DFT results

[r²SCAN] L21 Ru2TiSn (110), outermost layer Ru2TiSn, subsurface Ru2TiSn, from the bulk band edges: electron affinity χ = 3.71 eV
[r²SCAN] copper beryllium tin selenide (Cu2BeSnSe4) in I-4, (103) slab, outermost layer Se, subsurface Be, from the bulk band edges: electron affinity χ = 5.00 eV
[r²SCAN] CuGaSnS4 in I-4, (100) surface, ending in half a plane of S over half a plane of S and CuGaSn, from the bulk band edges: electron affinity χ = 4.77 eV
[HSE06] SrV(PO4)2 (001) in C2/m, outermost layer half a plane of Sr, subsurface O, from the bulk band edges: electron affinity χ = 2.28 eV
[HSE06] scandium aluminum carbide (ScAl3C3) in P63/mmc, (0001) slab, outermost layer half a plane of Sc, subsurface C, from the bulk band edges: electron affinity χ = 0.99 eV
[HSE06] calcium vanadium oxide (CaVO2) in R-3m, (10-14) slab, outermost layer CaVO2, subsurface CaVO2, from the bulk band edges: electron affinity χ = -1.00 eV
[HSE06] Ba2LaSbO6 (11-20) in R-3, outermost layer half a plane of O, subsurface O, from the bulk band edges: electron affinity χ = 0.83 eV
[HSE06] silver nickel chromium sulfide (Ag2NiCr2S6) in C2/m, (100) slab, outermost layer S, subsurface 2 S, from the bulk band edges: electron affinity χ = 5.23 eV
[HSE06] SnSiS3 in P21/c, (010) surface, ending in S over Sn, from the bulk band edges: electron affinity χ = 3.61 eV
[r²SCAN] Cu3PSe4 (101) in I-42m, outermost layer half a plane of Cu, subsurface Se and Cu, from the bulk band edges: electron affinity χ = 4.35 eV
[HSE06] Zr(SO4)2 (001) in Pnma, outermost layer half a plane of O, subsurface O, SO2, O, Zr, S, O, 2 O, 2 O, O, S, Zr, O, SO2, O and 2 O, from the bulk band edges: electron affinity χ = 4.13 eV
[r²SCAN] magnesium boride (MgB4) in Pnma, (001) slab, outermost layer 2 B, subsurface MgB2, from the bulk band edges: electron affinity χ = 3.73 eV